compound; functional; density of states within about 0.4 eV of the Fermi energy [states/eV per atom]
1T-PtSe2; TASK; 0.176